DFT results

[r²SCAN+rVV10] cubic Al4Sb3As (space group P-43m), B in an interstitial position (B(i)), an ordered alloy: closest boron–aluminum distance, charge state +1 = 2.01 angstrom, closest boron–aluminum distance, charge state 0 = 2.05 angstrom, closest boron–arsenic distance, charge state -1 = 1.98 angstrom